When SrSi on Si(111), with segregated Ga is calculated with r²SCAN, the interfacial energy per unit area (γ$_{int}$) is 0.39 J/m2.
When a Pt$_3$Ga contact to AlGaAs$_2$(001) is calculated with r²SCAN, the interfacial energy per unit area (γ$_{int}$) is 0.04 J/m2.
We ran r²SCAN on Re3B on ZnO(10-10) and found that its interfacial energy per unit area (γ$_{int}$) is 2.47 J/m2.
We ran r²SCAN on a Sc$_5$Si$_3$ contact to InAlAs$_2$(001) and found that its interfacial energy per unit area (γ$_{int}$) is -0.37 J/m2.
When a TiSi contact to Si(001), with Y segregation is calculated with r²SCAN, the interfacial energy per unit area (γ$_{int}$) is 1.22 J/m2.
When a ScB$_{12}$ contact to CdTe(001) is calculated with r²SCAN, the interfacial energy per unit area (γ$_{int}$) is 1.88 J/m2.
We ran r²SCAN on BeCu on Si(001) and found that its interfacial energy per unit area (γ$_{int}$) is 1.11 J/m2.
When TaSi2 on InP(110) is calculated with r²SCAN, the interfacial energy per unit area (γ$_{int}$) is 1.62 J/m2.
When an Au$_3$Cu contact to Ge(001) is calculated with r²SCAN, the interfacial energy per unit area (γ$_{int}$) is 0.57 J/m2.
We ran r²SCAN on an YTe contact to GaN(000$\bar{1}$) and found that its interfacial energy per unit area (γ$_{int}$) is 0.14 J/m2.
When a SrVO$_3$ contact to diamond(111) is calculated with r²SCAN, the interfacial energy per unit area (γ$_{int}$) is 2.22 J/m2.
We ran r²SCAN on VNi3 on ZnTe(001) and found that its interfacial energy per unit area (γ$_{int}$) is 1.27 J/m2.
We ran r²SCAN on a PtSn$_4$ contact to 6H-SiC(000$\bar{1}$) and found that its interfacial energy per unit area (γ$_{int}$) is 1.61 J/m2.
We ran r²SCAN on a TaV$_2$ contact to Ge(110) and found that its interfacial energy per unit area (γ$_{int}$) is 0.41 J/m2.
When Pd5B2 on Ge(001) is calculated with r²SCAN, the interfacial energy per unit area (γ$_{int}$) is 0.36 J/m2.
We ran r²SCAN on a Sc contact to Ge(111) and found that its interfacial energy per unit area (γ$_{int}$) is -3.54 J/m2.
We ran r²SCAN on a Cr$_3$Si contact to SiGe(110) and found that its interfacial energy per unit area (γ$_{int}$) is 1.72 J/m2.
We ran r²SCAN on a RhSb contact to Si(001) and found that its interfacial energy per unit area (γ$_{int}$) is 0.10 J/m2.
We ran r²SCAN on a HfNi$_2$Si$_2$ contact to AlN(000$\bar{1}$) and found that its interfacial energy per unit area (γ$_{int}$) is 2.13 J/m2.
We ran r²SCAN on a Ni$_3$Si contact to c-BN(001) and found that its interfacial energy per unit area (γ$_{int}$) is 3.33 J/m2.
We ran r²SCAN on a TaGe$_2$ contact to InP(001) and found that its interfacial energy per unit area (γ$_{int}$) is 1.05 J/m2.
When a PtTe$_2$ contact to GaN(10$\bar{1}$0) is calculated with r²SCAN, the interfacial energy per unit area (γ$_{int}$) is 1.79 J/m2.
We ran r²SCAN on a Ho contact to GaAs(001) and found that its interfacial energy per unit area (γ$_{int}$) is -3.41 J/m2.
We ran r²SCAN on a LaPt$_2$ contact to diamond(001) and found that its interfacial energy per unit area (γ$_{int}$) is 4.44 J/m2.
We ran r²SCAN on Tm on AlGaAs2(001) and found that its interfacial energy per unit area (γ$_{int}$) is -2.50 J/m2.
We ran r²SCAN on an Y contact to InP(110) and found that its interfacial energy per unit area (γ$_{int}$) is -4.67 J/m2.
When a ZrGa$_2$ contact to GaN(0001) is calculated with r²SCAN, the interfacial energy per unit area (γ$_{int}$) is 0.37 J/m2.
We ran r²SCAN on Ni2Si on c-BN(110) and found that its interfacial energy per unit area (γ$_{int}$) is 3.85 J/m2.
When TiRe on SiGe(001) is calculated with r²SCAN, the interfacial energy per unit area (γ$_{int}$) is 0.39 J/m2.
We ran r²SCAN on a FeCo$_2$Ga contact to diamond(110) and found that its interfacial energy per unit area (γ$_{int}$) is 5.54 J/m2.
We ran r²SCAN on a Zr$_2$Ga contact to SiGe(001) and found that its interfacial energy per unit area (γ$_{int}$) is -0.17 J/m2.
When a V$_2$H contact to β-Ga$_2$O$_3$($\bar{2}$01) is calculated with r²SCAN, the interfacial energy per unit area (γ$_{int}$) is -1.27 J/m2.